Crystal, Symmetry, System, Functional, Remark, Result
LaPt, Cmcm, -, r2SCAN + Boltzmann transport, this method missed its lab check, electron-phonon resistivity at 373 K along [100] 24.9 micro-ohm cm; ρph along the b axis at 373 K 32.4 micro-ohm cm; phonon-limited electrical resistivity along c at 373 K 17.8 micro-ohm cm; direction-averaged phonon-limited resistivity at 373 K 23.6 micro-ohm cm
Ru, P63/mmc, "(10-11) surface, 16.4 Å slab, relaxed in the 1×1 cell, cut between atomic planes 1.71 Å apart, for the Ru atom 0.28 Å below the outermost atom", r²SCAN, -, z − z_bulk (z along the outward surface normal) -0.04 Å; magnitude of the lateral shift from the unrelaxed bulk position 0.03 Å; Bader effective charge Q -0.05 e; nearest-neighbor Ru-Ru distance 2.6 Å
Ta2Se3, P21/m, r2SCAN-optimized geometry with lattice parameters b < a < c, PBEsol + Boltzmann transport with a constant mean free path, not checked against measurements, "[ρ(B) − ρ(0)]/ρ(0) (orbital, B ⊥ J, mean of three axes, Bλ = 100 T nm) 3.6 %; [ρ(B) − ρ(0)]/ρ(0) (orbital, B ⊥ J, mean of three axes, Bλ = 1000 T nm) 96 %; longitudinal orbital magnetoresistance Δρ/ρ at Bℓ = 100 T nm, averaged over three axes 2.0 %; longitudinal orbital magnetoresistance Δρ/ρ at Bℓ = 1000 T nm, averaged over three axes 34 %"
hexagonal boron nitride, -, "manganese atom occupying a boron lattice site (Mn_B), μi = μi(pure element) for every species", HSE, a hybrid suits this metal reservoir poorly; not checked against measurements, midgap formation energy 5.12 eV; thermodynamically stable charge state at EF = E_VBM + Eg/2 0.00 e; defect formation energy of the +1 charge state for EF at the valence band edge 3.31 eV; defect formation energy of the 0 charge state for EF at the valence band edge 5.12 eV; defect formation energy of the -1 charge state for EF at the valence band edge 8.43 eV
reaction Ti(N(CH3)2)2N* + H* → Ti(N(CH3)2)N* + HN(CH3)2* on N/Ti-terminated TiN(100), -, -, rev-vdW-DF2, "the saddle is only one stage's, and another may be higher; DFT didn't follow the whole path", "Ti-N separation at the saddle point for the dissociating bond 3.80 Å; transition-state N–H distance for the bond being formed 1.02 Å; imaginary frequency of the transition state (magnitude, rigid slab) 73 cm-1; net charge on the adsorbate at the saddle point (Bader partitioning) -0.31 e; ZPE difference between transition state and initial state 0.13 eV"
gas-phase dissociative ionization e⁻ + Al(MeCp)Me → AlMe + MeCp⁺ + 2 e⁻, -, -, r2SCAN-D4//ωB97X-D3(BJ), not checked against measurements; a ground state's spin is unsure, thermodynamic energy threshold E_thr at 0 K 9.98 eV
bare α-Al2O3(0001), -, "ordered monolayer of the thiol C11H24OS (R-SH → RS* + H*, R = 11-hydroxyundecyl, H* on a surface anion), 3.41 molecules per nm², 2 per cell", rev-vdW-DF2, not checked against measurements, grafting energy per molecule from the vapour onto the ungrafted surface (favourable when negative) -2.34 eV; monolayer formation energy per unit area from the uncoated surface and the gas (negative if favourable) -8.0 eV/nm²
diamond cubic silicon, -, "boron–hydrogen defect pair (B_Si–H_i), lowest formation energy configuration for each q", r²SCAN, -, lowest eigenvalue of the elastic dipole tensor in charge state 0 (positive for lattice expansion) -6.2 eV; intermediate eigenvalue of the elastic dipole tensor in charge state 0 (positive for lattice expansion) -6.2 eV; maximum eigenvalue of the elastic dipole tensor Pij for q = 0 (positive = expansive) -0.2 eV
amorphous SiO2 functionalized with Si-CH3 at 4.1 groups per nm², -, "etch step (*O)3Si(CH3) + HF(g) → (*O)2SiF(CH3) + *OH (HF breaking the Si-O back bond), initial d(Si-O) = 1.61, 1.64, 1.66 Å and d(Si-C) = 1.84 Å at the reacting Si, 1.66 Å bond broken, cell area 1.45 nm²", HSE06-D3(BJ)//r2SCAN+rVV10 with a ωB97M-V cluster correction, not checked against measurements; may include the release of crowding strain; one patch of a glass that a learned potential made; one site of one small amorphous model, ΔE_rxn from isolated reactants to product -1.58 eV
amorphous Si3N4 with 4.3 NH2 and 4.3 NH per nm², -, "reaction [C2H2N3]* + HfCp(NMe2)3 → NMe2* + [C2H2N3]Hf(C5H5)(NMe2)2 (HfCp(NMe2)3 = (cyclopentadienyl)tris(dimethylamido)hafnium) at a full inhibitor layer of 1,2,4-triazole (bound by triazole + NH2* → C2H2N3* + NH3; 3.4 per nm²), less one molecule per cell,, 1.16 nm² cell", optB88-vdW//r2SCAN+rVV10, not checked against measurements; a lower path may exist; its edge-sharing tetrahedra may be unusually reactive; one patch of a glass that a learned potential made; the slab has a lower form, "transition-state level, with the zero of energy at the separated reactants 0.84 eV; activation barrier from the adsorbed state 2.27 eV"
reaction MoH2Cp2* + H* → MoH2(Cp)* + CpH* on Mo/N-terminated β-Mo2N(001), -, -, rev-vdW-DF2, "the saddle is only one stage's, and another may be higher; DFT didn't follow the whole path", "Mo-C separation at the saddle point for the dissociating bond 2.46 Å; transition-state C–H distance for the bond being formed 1.40 Å; imaginary frequency of the transition state (magnitude, rigid slab) 932 cm-1; net charge on the adsorbate at the saddle point (Bader partitioning) -1.06 e; ZPE difference between transition state and initial state 0.05 eV"
Mo substituting for Al at the Σ3 (112)[1-10] symmetric tilt grain boundary in CsCl-type RuAl, -, 1.15 solute atoms per nm², r2SCAN + Landauer transport, this method missed its lab check on pure metals' clean boundaries; may not be converged, "excess specific resistance relative to the clean boundary 0.062 fΩ m²; ASR (area-specific resistance) 0.717 fΩ m²; ⟨R⟩, average electron reflection probability 49.4 %; Landauer conductance per unit area 0.6889 ×10¹⁵ S/m²"
alpha-arsenic telluride, -, "oxygen atom occupying a tellurium lattice site (O_Te), Wyckoff position 4i, 3-fold coordinated by As, average bond length 2.82 Å", r2SCAN+rVV10 with HSE06 band edges, "a lower state may be missing; spin-orbit coupling matters here, and is left out; a charge may not be stable; this method missed its lab check", trap level Et − Ev (2-/0) 0.63 eV; trap depth Ec − Et (2-/0) 0.13 eV
InGaZnO4 (IGZO), P2/m, "nitrogen–zinc defect pair (N_O–Zn_Ga), Ga and Zn ordered in rows, charge +3, C1 symmetry, atom: the defect's N, with 2 O and 1 In as neighbours", r²SCAN, -, largest eigenvalue of the on-site force-constant matrix (all other atoms held fixed) 41.9 eV/Å²; middle eigenvalue of the on-site force-constant matrix with all other atoms held fixed 27.2 eV/Å²; self-force constant along the softest principal axis with the rest of the lattice frozen 5.98 eV/Å²
an isolated pair of neutral Al and S atoms, -, "lowest electronic state found, relative to the separate atoms", scalar-relativistic ωB97M-V, not checked against measurements, two-body interaction energy at 1.5 Å separation 2.846 eV; two-body interaction energy at 1.6 Å separation -0.307 eV; two-body interaction energy at 1.8 Å separation -3.416 eV
Al3Sc (scandium trialuminide), Pm-3m, "suspended (111)-oriented film, 1.18 nm in thickness,, slab of 5 atomic layers, ordered Cl adlayer (3.5 atoms/nm²) on the top surface, 300 K, transport along [1-21]", RPBE on rescaled r2SCAN geometries, not checked against measurements, width-normalized ballistic conductance 4.13 G₀/nm; ballistic conductance per unit area 0.268 ×10¹⁵ S/m²; per-area ballistic conductance ratio (G/A)/(G/A)_bulk 0.482; conductivity relative to bulk at the same constant relaxation time 0.181; ballistic conductance relative to the clean film along the same crystal direction 0.786
aqueous oxidation of the Si-Si bond of Si(BH3⁻)(SiH3)(OH)-SiH3 (a cluster model of silicon with boron) by peracetic acid, -, "oxidation in a single elementary step, 1 molar etchant, 3 more waters included explicitly", ωB97M-V/SMD//B3LYP-D4, this method missed its lab check, "contribution of the gas-phase electronic energy to Δ‡G at T = 25 °C -2.3 kJ mol⁻¹; solvation contribution to the Gibbs free energy of activation (implicit solvent, 25 °C) 49.8 kJ mol⁻¹; ΔZPVE term in ΔG‡ (25 °C) 6.4 kJ mol⁻¹; thermal enthalpy correction to ΔG‡ (excluding ZPE) at 25 °C -0.9 kJ mol⁻¹; ΔG‡ − ΔH‡ at 25 °C (entropic term, −TΔS‡) 56.5 kJ mol⁻¹"
third transition state for cleavage of the Si–Ge bond in the SiGe cluster model SiH(SiH3)2-GeH3 by OH⁻ in aqueous solution, -, "3 further explicit waters, etchant at 1 mol/L, associative path; at this point: H transfer", B3LYP-D4/C-PCM, -, Si–Ge distance to the leaving group 4.062 Å; magnitude of the imaginary wavenumber 1361 cm-1
perovskite SrTiO3 with 1 Sc for Ti and 1 interstitial H in 4 formula units, -, "lowest arrangement found, stress-free, space group P1, pseudocubic axes a ≤ b ≤ c", r2SCAN+rVV10, not checked against measurements, "lattice constant a 3.860 Å; length of lattice vector b 3.940 Å; cell length c 4.059 Å; volume per formula unit 61.72 Å^3; average cation–anion–cation bond angle between linked octahedra 166.9 deg; maximum absolute deviation of the lattice angles α, β, γ from 90° 0.1 deg"
L12 NbRh3, -, -, RPBE, not checked against measurements, squared free-carrier (Drude) plasma energy 30.1 eV²
Ta2Si, I4/mcm, 0.2 at.% excess Ta, r2SCAN + transition-state theory with r2SCAN vibrations, this method missed its lab check on diffusion in compounds; a lower path may exist, "activation energy for net-transport (non-tracer) diffusion of whole formula units along the c axis at 300 °C 2.50 eV; log10[Df.u. (cm² s⁻¹)] for net mass transport, not tracer diffusion, at 100 °C, ∥ c -37.2; log10[Df.u. (cm² s⁻¹)] for net mass transport, not tracer diffusion, at 300 °C, ∥ c -25.4; log10[Df.u. (cm² s⁻¹)] for net mass transport, not tracer diffusion, at 400 °C, ∥ c -22.1; c-axis Arrhenius prefactor of the net-transport diffusivity of formula units, non-tracer 0.0004 cm²/s; pressure-derived activation volume Va of the formula-unit mass-transport diffusivity (non-tracer), along [001] 0.29 atomic volumes"
"Ti-doped β-Ga2O3 (C2/m, 2.5% of Ga sites substituted, 9.5×10²⁰ cm⁻³)", -, "neutral impurity under periodic boundary conditions, site surrounded by 6 O, cell held at the undoped r2SCAN lattice, without spin-orbit coupling", r²SCAN, "not checked against measurements; dopant states pin the Fermi level, so the carrier count is an estimate", "EF − EC (rigid-band approximation, undoped host at the same electron concentration) 0.337 eV; Fermi-level DOS of the undoped crystal in the rigid-band approximation (RBA) at the same electron density n 6.5e+20 per eV per cm³"
gaseous AlH2Br, -, 10 Pa in 100 Pa of N2, unimolecular rate theory on PBE0-D3(BJ), the same calculation in ωB97M-V missed its lab check on main-group rates, base-10 logarithm of the total one-step unimolecular dissociation rate in s⁻¹ at 100 °C -26.6; base-10 logarithm of the total one-step unimolecular dissociation rate in s⁻¹ at 200 °C -18.6; base-10 logarithm of the total one-step unimolecular dissociation rate in s⁻¹ at 300 °C -13.4; base-10 logarithm of the total one-step unimolecular dissociation rate in s⁻¹ at 400 °C -9.8
"H-covered bixbyite In2O3(111) (2.3 H/nm², initially bare)", -, A = 1.78 nm² per surface cell, r2SCAN+rVV10, "electrons probably enter the slab's conduction band, so it's sensitive to the cell and method", "Q_Bader (mean, before modification) of surface In that ends up bonded to 1 added H 1.89 e; mean Bader charge of surface In bonded to 1 added H, after modification 1.73 e; pre-modification average In–O back-bond distance (bonds that remain unbroken) at surface In sites that bind 1 added H 2.144 Å; mean In–O back-bond length after modification, intact back bonds of surface In bonded to 1 added H 2.275 Å"
silicon dangling bond with two silicon back bonds and one oxygen back bond near the interface of aluminum-doped HfO2 on SiO2/Si(001), -, "0.5 Å above the lower Si(001)/SiO2 interface, in the Si, interface 4", r²SCAN, one site in one model; one charge is only metastable; the same calculation in HSE06 failed its lab check, (0/-1) charge transition level above the Si VBM 0.83 eV
dissociation of adsorbed RhH(CO) into adsorbed Rh(CO) and H on Rh(111), -, -, harmonic transition-state theory on RPBE//rev-vdW-DF2, -, "200 °C forward rate constant, log10(k/s⁻¹) 13.0; 300 °C forward rate constant, log10(k/s⁻¹) 13.1; 400 °C forward rate constant, log10(k/s⁻¹) 13.1; log10(k_rev/s⁻¹) at 300 °C, per site at unit coverages 11.1"
"Ir(111), with a quarter layer of O in fcc hollows (2×2)", -, "surface Ir atom (bonded to O and 9 Ir, and to In of the adsorbate; 1.2 Å below the adsorbate-free surface's top heavy atom; one of 3 alike) beside intact adsorbed InMe3, coverage 0.98 per nm²", r2SCAN on r2SCAN+rVV10 geometries, "at best metastable, as a reacted form is lower", "net Bader charge of the iridium atom in the ground state 0.17 e; QTAIM charge of Ir in the presence of the core hole, including the hole's charge 0.01 e"
Cu, Fm-3m, "N-P pair (interstitial N and P on Cu's site), 108-site supercell", r²SCAN, -, N–P separation in the most stable configuration found 1.67 Å
pair of neutral O and Na atoms in vacuum, -, "lowest-energy state found, with respect to the isolated atoms", scalar-relativistic LDA, not checked against measurements, two-body interaction energy at 0.7 Å separation 73.52 eV; two-body interaction energy at 0.8 Å separation 44.75 eV; two-body interaction energy at 0.9 Å separation 28.87 eV; two-body interaction energy at 1 Å separation 19.36 eV; two-body interaction energy at 1.1 Å separation 12.50 eV; two-body interaction energy at 1.2 Å separation 7.024 eV
SrTiO3 perovskite, -, "(110) film clamped to the lattice of BaSnO3, space group Cc, pseudocubic axes a ≤ b", LDA, "the same calculation in r2SCAN+rVV10 missed its lab check; the cell is polar, so this may be a frozen ferroelectric's response; r2SCAN+rVV10 missed a lab check of how strain shifts anatase's soft mode; omits the quantum motion that keeps real SrTiO3 non-polar", soft TO mode frequency for E ∥ a 95 cm-1; soft-mode frequency along the b axis 95 cm-1; soft phonon frequency for polarization along c 95 cm-1; fraction of the a-axis ionic permittivity due to the soft mode 0.27; Δε_soft/ε_ion along b 0.27; Δε_soft/ε_ion along c 0.39
coincidence interface of Mo(110) with Ta-terminated WC-type TaN(0001), -, "domain-matched at 15:14 surface unit cells, 0.4° twist, TaN carrying strains of 1.4% and -0.7%", RPBE, the same calculation in r2SCAN missed its lab check; an idealized interface, work of adhesion 5.08 J/m²
"Si0.5Ge0.5(100)-(2×1), with one H on each dimer atom", -, "band of the symmetric Hf-N stretch of N bonded to two C and Hf (mixed with the rock of CH3 bonded to N; one mode per cell) at the reacting site after the step Si-H* + Hf(NMe2)4 → Si-Hf(NMe2)3* + HNMe2, 1.2 nm² cell", GGA-PBEsol, not checked against measurements; one random arrangement of the alloy; the product may have lower forms, IR intensity per cell with the field normal to the surface 2.8 km/mol